Calculated properties

We ran r²SCAN+rVV10 on monoclinic RbSnCl3 (P2_1/c) and found that its formation energy from the elements is -1.69 eV per atom.
We ran r2SCAN on hexagonal RaCa(CO3)F2 (P6_3/mmc) and found that its mean atomic volume is 14.1 Å³/atom.
When tetragonal Rb2Cu2ZrS4 (P4_2/mcm) is calculated with r2SCAN, the net spin moment is 0.00 μB/atom.
When monoclinic RbHgS (C2/c) is calculated with r²SCAN+rVV10, the net spin moment is 0.00 μB/atom.
We ran HSEsol on tetragonal CsAgCdP4 (I-4m2) and found that its calculated bandgap is 0.00 eV.
When orthorhombic Ba2AuTl (Cmcm) is calculated with r2SCAN, the mean atomic volume is 34.3 Å³/atom.
When monoclinic RbLiTeO4 (P2_1/m) is calculated with r²SCAN+rVV10, the formation energy from the elements is -1.62 eV per atom.
We ran r²SCAN+rVV10 on orthorhombic LiCuS (Ibam) and found that its ρ is 3.76 g/cc, its E_hull (compound itself excluded from the hull) is 62 meV atom⁻¹ and its cohesive energy is 3.75 eV per atom.
We ran r²SCAN+U on monoclinic Na5Al3Cr2O10 (C2/m) and found that its maximum on-site magnetic moment is 2.45 μB, its magnetization is 0.00 T and its energy of the lowest non-ferromagnetic order relative to the ferromagnetic state is -10 meV per magnetic atom.
When cubic CsMgNbO4 (F-43m) is calculated with r²SCAN+rVV10, the net spin moment is 0.00 μB/atom.
We ran r2SCAN on tetragonal LiAgF4 (I4/mcm) and found that its ρ is 4.51 g/cc, its E_hull (compound itself excluded from the hull) is 32 meV atom⁻¹ and its cohesive energy is 3.18 eV per atom.
We ran r2SCAN on hexagonal LiCa2P (P6_3/mmc) and found that its net spin moment is 0.00 μB/atom.
When rhombohedral RbKO (R-3m) is calculated with rev-vdW-DF2, the mean atomic volume is 26.2 Å³/atom.
We ran r²SCAN+U+rVV10 on tetragonal K2VBr4F2 (I4/mmm) and found that its ρ is 3.48 g/cc and its E_hull (compound itself excluded from the hull) is 20 meV atom⁻¹.
When rhombohedral MnRuF6 (R-3) is calculated with r²SCAN+U, the calculated bandgap is 0.26 eV.
When cubic LiCu3I4 (P-43m) is calculated with r²SCAN+rVV10, the net spin moment is 0.00 μB/atom.
We ran r2SCAN on cubic TmMgAg4 (F-43m) and found that its ρ is 8.75 g/cc, its E_hull (compound itself excluded from the hull) is 61 meV atom⁻¹ and its DOS(EF) is 0.53 per eV per atom.
When monoclinic Be3Cl2F4 (C2/c) is calculated with HSE06, the calculated smallest direct band-gap energy Eg,dir is 8.03 eV.
When orthorhombic ScMoN3 (Pnma) is calculated with r2SCAN, the shear modulus μ is 141 GPa and the Young's modulus is 357 GPa.
When MnV2O7 (C2) (element: Mn) is calculated with PBEsol+U+V (U and V by linear response), the largest magnetic moment on any atom calculated with PBEsol+U+V is 2.71 μB.
When orthorhombic Ag2CuPS4 (Pmn2_1) is calculated with r²SCAN+rVV10, the mean atomic volume is 19.5 Å³/atom.
We ran r2SCAN on Y2HgO2Cl4 (P21) and found that its net spin moment is 0.00 μB/atom.
When trigonal CaHg2I2 (P-3m1) is calculated with HSE06, the calculated smallest direct band-gap energy Eg,dir is 3.03 eV.
Measurements on NbTe2 (hexagonal) find a density of 7.6 g/cm³ (298 K). We ran r²SCAN+rVV10 on 2H-NbTe2 and found that its ρ is 7.02 g/cc, its E_hull (compound itself excluded from the hull) is -48 meV atom⁻¹, its cohesive energy is 4.47 eV per atom and its DOS(EF) is 0.47 per eV per atom.
When Ba2Ag5BiTe6 (C2/m) is calculated with r²SCAN+rVV10, the mean atomic volume is 30.2 Å³/atom.
When cubic K2NaAlF6 (Fm-3m) is calculated with G0W0 with the Bethe-Salpeter equation (from r²SCAN), the calculated optical energy gap from BSE on top of G0W0 is 10.79 eV, the lowest direct exciton energy (G0W0+BSE) is 10.79 eV and the calculated exciton binding energy Eb accounted for in the optical band gap is 1.59 eV.
We ran r2SCAN on trigonal CuScS2 (P3m1) and found that its ρ is 3.91 g/cc, its E_hull (compound itself excluded from the hull) is 23 meV atom⁻¹ and its cohesive energy is 4.93 eV per atom.
When Ba3Nb2Mo2O13 (I4/mmm) is calculated with r2SCAN, the ρ is 5.94 g/cc, the E_hull (compound itself excluded from the hull) is 117 meV atom⁻¹, the cohesive energy is 6.14 eV per atom and the DOS(EF) is 0.13 per eV per atom.
When trigonal CaEu3Si2O8 (P-3m1) is calculated with r²SCAN+U, with Eu²⁺ and U = 5 eV, the position of the lowest unoccupied 4f level (r2SCAN+U) is 12.4 eV and the top of the occupied 4f states (r2SCAN+U) is 1.9 eV.
When cubic FeTiTe (F-43m) is calculated with HSE06, the calculated bandgap is 2.03 eV.
When AgNbMoO6 (Pnma) is calculated with r²SCAN+rVV10, the ρ is 5.41 g/cc and the cohesive energy is 5.75 eV per atom.
When trigonal Na2MnTeO6 (P-31c) is calculated with r2SCAN, the maximum on-site magnetic moment is 2.49 μB, the magnetization is 0.00 T and the energy of the lowest non-ferromagnetic order relative to the ferromagnetic state is -3 meV per magnetic atom.